Relaxed structures from a DFT study of an NbOI2-type monolayer of TaOClBr (Cl above, Br below)

They can include metastable forms, forms that only their symmetry keeps from distorting, and reference structures, such as a clean host or a free molecule. Many lattices were held, and may come from another functional.

A free-standing sheet (2 Br, 2 Cl, 2 O and 2 Ta atoms), relaxed in r2SCAN+rVV10:
8
Lattice="3.8351 0 0 0 6.7835 0 0 0 19" pbc="T T F"
Br 0.05 0 7.461
Br 0.05 3.392 7.757
Ta 0.05 1.462 9.577
O 1.967 1.538 9.584
O 1.967 5.245 9.584
Ta 0.05 5.322 9.577
Cl 0.05 3.392 11.224
Cl 0.05 0 11.539

A free-standing sheet (2 Br, 2 Cl, 2 O and 2 Ta atoms), relaxed in r2SCAN+rVV10 with the lattice free:
8
Lattice="3.835 0.0003 0 -0.0004 6.7834 0 0 0 19" pbc="T T F"
Br 0.05 0 7.461
Br 0.049 3.392 7.757
Ta 0.049 1.462 9.577
O 1.967 1.538 9.584
O 1.967 5.245 9.584
Ta 0.049 5.322 9.577
Cl 0.049 3.392 11.225
Cl 0.05 0 11.539

A free-standing sheet (2 Br, 2 Cl, 2 O and 2 Ta atoms), relaxed in r2SCAN:
8
Lattice="3.841 0 0 0 6.8177 0 0 0 19" pbc="T T F"
Br 0.05 0 7.463
Br 0.05 3.409 7.763
Ta 0.05 1.467 9.577
O 1.97 1.539 9.585
O 1.97 5.278 9.585
Ta 0.05 5.351 9.577
Cl 0.05 3.409 11.218
Cl 0.05 0 11.537

A free-standing sheet (2 Br, 2 Cl, 2 O and 2 Ta atoms), relaxed in r2SCAN with the lattice free:
8
Lattice="3.8409 0.0001 0 -0.0006 6.8178 0 0 0 19" pbc="T T F"
Br 0.05 0 7.463
Br 0.049 3.409 7.763
Ta 0.05 1.467 9.577
O 1.97 1.54 9.585
O 1.97 5.278 9.585
Ta 0.049 5.351 9.577
Cl 0.049 3.409 11.218
Cl 0.05 0 11.537

A free-standing sheet (2 Br, 2 Cl, 2 O and 2 Ta atoms), relaxed in PBEsol:
8
Lattice="3.8414 0 0 0 6.7667 0 0 0 19" pbc="T T F"
Br 0.05 0 7.479
Br 0.05 3.383 7.766
Ta 0.05 1.467 9.577
O 1.97 1.54 9.582
O 1.97 5.227 9.582
Ta 0.05 5.3 9.577
Cl 0.05 3.383 11.214
Cl 0.05 0 11.521

A free-standing sheet (2 Br, 2 Cl, 2 O and 2 Ta atoms), relaxed in PBEsol with the lattice free:
8
Lattice="3.8413 0.0002 0 -0.0004 6.7664 0 0 0 19" pbc="T T F"
Br 0.05 0 7.479
Br 0.049 3.383 7.766
Ta 0.05 1.467 9.577
O 1.97 1.54 9.582
O 1.97 5.226 9.582
Ta 0.049 5.3 9.577
Cl 0.049 3.383 11.214
Cl 0.05 0 11.521

A free-standing sheet (2 Br, 2 Cl, 2 O and 2 Ta atoms), relaxed in LDA:
8
Lattice="3.8203 0 0 0 6.7046 0 0 0 19" pbc="T T F"
Br 0.049 0 7.492
Br 0.049 3.352 7.772
Ta 0.049 1.458 9.577
O 1.96 1.534 9.581
Ta 0.049 5.247 9.577
O 1.959 5.171 9.581
Cl 0.049 3.352 11.207
Cl 0.049 0 11.508

A free-standing sheet (2 Br, 2 Cl, 2 O and 2 Ta atoms), relaxed in LDA with the lattice free:
8
Lattice="3.8203 0.0003 0 -0.0006 6.7049 0 0 0 19" pbc="T T F"
Br 0.049 0 7.492
Br 0.049 3.352 7.772
Ta 0.049 1.458 9.577
O 1.959 1.534 9.581
Ta 0.049 5.247 9.577
O 1.959 5.171 9.581
Cl 0.049 3.352 11.207
Cl 0.049 0 11.508
